| formula | space group | case | theory | remark | result |
|---|---|---|---|---|---|
| amorphous Ga-Zn-O with Ga:Zn = 1:1 | - | hydroxyl's O at interstitial H (charge -1; with two electrons trapped on metals) | r²SCAN | such values missed their lab check; a learned potential made the glass; some sites may ionize in a larger cell; most sites include a lasting rearrangement of the glass | 33-site mean of the magnitude of C_Q = eQV_zz/h for O-17 5.54 MHz; 33-site minimum of the magnitude of C_Q = eQV_zz/h for O-17 2.77 MHz; max abs(C_Q) of ¹⁷O over 33 sites 7.21 MHz; ¹⁷O C_Q magnitude std. dev. (1σ, 33 sites) 1.27 MHz; ¹⁷O C_Q magnitude (mean of the 12 sites with 1 Ga and 1 Zn neighbors) 6.15 MHz; ¹⁷O C_Q magnitude (mean of the 8 sites with 1 Ga and 2 Zn neighbors) 5.15 MHz |
| amorphous In-Ga-Zn-O (In:Ga:Zn = 2:3:1) | - | O atom (neighbours Ga at 1.82 Å (which has 4 O), In at 2.05 Å (5 O), In at 2.15 Å (6 O); 1.91 Å from the defect) at an O vacancy (charge +2; the missing O was bonded to 2 In, 1 Ga and 1 Zn; nearest metals In at 2.3 Å, In at 2.6 Å, Zn at 2.7 Å, Ga at 2.7 Å and In at 3.4 Å) | HSE06 on r²SCAN geometries | such values missed their lab check; a learned potential made the glass | ¹⁷O quadrupole coupling constant (C_Q) 6.11 MHz; EFG asymmetry parameter η 0.32 |
| conversion of adsorbed CHCHCCHCH<sub>2</sub>CHC and adsorbed oxygen into adsorbed CCHCH<sub>2</sub>CHCCHC and adsorbed OH on Pt(111) | - | - | RPBE//rev-vdW-DF2 | not checked against measurements | reaction energy with each species adsorbed separately 0.20 eV |
| monoclinic gallium oxide | - | (Li<sub>Ga</sub> + Ca<sub>Ga</sub>) complex, charge -2, spin 1/2, on the Ga site with 4 O at a mean 1.84 Å and the Ga site with 6 O at a mean 2.00 Å, about C1 symmetry, nucleus: Ga with 6 O at 1.93 to 2.03 Å, 1.93 Å from the atom with the most spin | HSE | - | ⁶⁹Ga quadrupole coupling constant 9.72 MHz; EFG asymmetry parameter η 0.42; spin density integrated over the atom's Voronoi cell -0.006 electrons; atomic s spin population ρ<sub>s</sub> (PAW sphere) -0.005 electrons; PAW-sphere p spin population of the atom -0.008 electrons; N<sub>d</sub>↑ − N<sub>d</sub>↓ in the atom's PAW sphere 0.002 electrons |
| AlHF<sub>2</sub> adsorbate on NiAl(100), Al-terminated | - | - | r²SCAN+rVV10//rev-vdW-DF2 | the same calculation in rev-vdW-DF2 missed its lab check on binding energies | Gibbs free energy change on adsorption (harmonic) at 200 °C and 10 Pa -1.58 eV; Gibbs free energy change on adsorption (harmonic) at 300 °C and 10 Pa -1.32 eV; Gibbs free energy change on adsorption (harmonic) at 400 °C and 10 Pa -1.06 eV |
| m-hafnium oxide | - | (S<sub>O</sub> + Ca<sub>Hf</sub>) complex, charge +4, at a 3-fold site of O, C1 symmetry, atom: the defect's S, with 3 O, 3 Hf and 1 Ca as neighbours | r²SCAN | the structure may be metastable in r2SCAN | on-site force constant along the stiffest axis (all other atoms fixed) 49.3 eV/Å²; second-largest eigenvalue of the single-atom Hessian (all other atoms frozen) 39.6 eV/Å²; on-site IFC (softest axis, other atoms fixed) 34.9 eV/Å² |
| ZrSiO4 | I41/amd | N on O's site next to a vacancy of O, charge 0, spin 1/2, about Cs symmetry, nucleus: O with 1 Si at 1.63 Å and 2 Zr at 2.13 to 2.26 Å, 1.63 Å from the atom with the most spin, mean of 2 alike | PBEsol on HSE06 geometries | this charge is never the stable one | Fermi contact hyperfine coupling a<sub>iso</sub> of ¹⁷O -20.5 MHz; ¹⁷O dipolar hyperfine coupling T (A∥ = a<sub>iso</sub> + 2T) -6.25 MHz; C<sub>Q</sub>(¹⁷O) -2.64 MHz; spin density integrated over the atom's Voronoi cell 0.041 electrons |
| monoclinic (P21/c) Hf0.75Zr0.25O2 with Ge on 6.25% of the cation sites | - | stress-free, one quasi-random Hf23Zr7Ge2O64 cell | HSE | - | ⟨ε^S⟩, static relative permittivity 18.1; smallest principal static relative permittivity, strain-clamped 15.7; median principal value of the static relative permittivity tensor, constant strain 18.4; largest eigenvalue of the static dielectric tensor at fixed strain 20.1 |
| amorphous In-Ga-Zn oxide (In:Ga:Zn = 2:1:3) | - | Zn atom (with a share of the trapped electrons; neighbours O at 2.01, 2.05 and 2.09 Å; nearest metal In at 2.77 Å; 3.52 Å from the defect) at interstitial H (charge -1; as a hydroxyl; nearest metals Zn at 2.5 Å, In at 2.5 Å, Zn at 2.5 Å, Zn at 2.6 Å and In at 2.7 Å) | HSE06 on r²SCAN geometries | such values missed their lab check; a learned potential made the glass; it may ionize in a larger cell; metals trap two of the electrons, and in HSE06 such forms are almost never as stable as charge +1 | C_Q(⁶⁷Zn) 9.4 MHz; EFG asymmetry parameter η 0.66 |
| zinc blende ZnO with Ca on 16.7% of the cation sites | - | stress-free, one quasi-random Zn40Ca8O48 cell | GGA-PBEsol | not checked against measurements | a-axis length 4.640 Å |
| transition state of the gas-phase ligand exchange MoHCp(CO)3 + Al(CH3)3 → Mo(CH3)Cp(CO)3 + AlH(CH3)2 | - | on the singlet potential energy surface | ωB97X-D3(BJ) | - | bond-breaking Mo···H distance 2.49 Å; Mo–H Mayer BO (bond being broken) 0.22; bond-breaking Al···C distance 2.13 Å; Al–C Mayer BO (bond being broken) 0.54; length of the developing molybdenum–carbon bond 2.80 Å; Mayer bond order of the incipient Mo···C bond 0.44 |
| ZrO<sub>2</sub>(-111) (monoclinic, clean surface) | - | band of the antisymmetric C-H stretch of CH3 bonded to Si (6 modes per cell) at the reacting site after the step SiMe3(NMe2) → SiMe3* + NMe2*, 1.3 nm² supercell | GGA-PBEsol | the product may have lower forms | mean bond distance of the stretching bonds 1.104 Å |
| the gas-phase insertion TiI4 + GeH2 → Ti(GeH2I)I3 | - | - | r²SCAN-D4//ωB97X-D3(BJ) | the same calculation in ωB97M-V missed its lab check on activation energies | enthalpy change at 298 K from the separated reactants to the singlet activated complex of step 2 of 2 -120.2 kJ/mol |
| wurtzite gallium nitride | P6<sub>3</sub>mc | (Ca<sub>Ga</sub> + Al<sub>Ga</sub>) complex, charge +1, spin 1, about C1 symmetry, nucleus: Ca with 4 N at 2.19 to 2.27 Å, part of the defect, 2.27 Å from the atom with the most spin | DD-PBE0 on HSE06 geometries | the isotropic part lacks core polarization | a<sub>iso</sub> for calcium-43 -9.95 MHz; anisotropic ⁴³Ca hyperfine constant b (A∥ = a + 2b) 2.91 MHz |
| WSi2 | I4/mmm | Be migration by the vacancy mechanism, on Si's site, paired with a vacancy of Si | PBEsol on r²SCAN geometries | not checked against measurements; may not be converged with the cell's size | vacancy–solute binding energy, positive for attraction -0.35 eV |
| Langmuir–Hinshelwood step ZrF<sub>2</sub>* + H* → ZrF* + HF* on Si-terminated ZrSi<sub>2</sub>(021) (axes c < a < b) | - | - | RPBE//rev-vdW-DF2 | the saddle is only one stage's, and another may be higher; DFT didn't follow the whole path | activation barrier from reactants adsorbed at infinite separation 1.79 eV |
| zincblende gallium arsenide | F-43m | (Sn<sub>Ga</sub> + N<sub>As</sub>) complex, charge -1, atom: Sn with 3 As at 2.70 to 2.71 Å and 1 N at 2.80 Å, part of the defect | r²SCAN | - | QTAIM atomic charge of Sn in the ground state 0.67 e |
| oxygen vacancy near the GeO<sub>2</sub>/Ge(110) interface | - | 0.3 Å inside amorphous GeO<sub>2</sub> from interface 1, site with 2 bonds to Ge, E<sub>F</sub> set at E<sub>V</sub> of Ge, exchange with O<sub>2</sub> molecules | HSE | one site in one model; a charge may be bound only by the small cell; not checked against measurements | defect formation energy E<sub>f</sub> for q = -2 4.47 eV |
| luzonite Ga<sub>3</sub>AlAs<sub>4</sub> | P-43m | point defect P<sub>i</sub>, alloy with ordered site occupancies | DD-RSH-CAM | a lower state may be missing; a charge may not be stable; this method missed its lab check on levels | zero-phonon line (ZPL) for electron capture at q = +1 0.99 eV |
| bare Al(111) | - | loss peak (mostly the symmetric C-H stretch of CH3 bonded to Si) in the infrared difference spectrum (after less before, reacting groups only, field normal to the surface, 20 cm-1 line width) of the step SiMe3* → SiMe2* + Me* (earlier: SiMe3(NMe2) dissociates at its bond to NMe2), 1.1 nm² cell | r²SCAN+rVV10 | such values missed their lab check in r2SCAN+rVV10; the product may have lower forms | band position (harmonic approximation) 3006 cm^-1 |
| rutile TiO2 | P42/mnm | Ru on Ti's site, charge +2, spin 1, about C2 symmetry, nucleus: Ru with 6 O at 1.80 to 2.07 Å, part of the defect and with the most spin | r²SCAN on HSE06 geometries | - | spin density integrated over the atom's Voronoi cell 1.309 electrons |
| amorphous In-Zn oxide (In:Zn = 1:5) | - | O atom (bonded to 2 In and 2 Zn at 1.98 to 2.29 Å), defect-free, quenched sample 5 | r²SCAN | such values missed their lab check; a learned potential made the glass | ¹⁷O quadrupole coupling constant (C_Q) -2.86 MHz; EFG asymmetry parameter η 0.24 |
| uncovered (0001) face of ruthenium | - | band of the wag of CH2 bonded to N and Ru (mixed with the rock of CH3 bonded to N; one mode per cell) at the reacting site after the step NMe2* → MeN=CH2* + H* (earlier: NMe2 is adsorbed alone), 1.0 nm² supercell | rev-vdW-DF2 | such values missed their lab check in r2SCAN+rVV10; the product may have lower forms | band position (harmonic approximation) 1034 cm^-1 |
| gaseous SnMe3(OH) | - | name: hydroxotrimethyltin | binary-encounter-Bethe (BEB) theory on G0W0 levels//ωB97X-D3(BJ) | this method missed its lab check | maximum total electron-impact ionization cross section 15.7 Å² |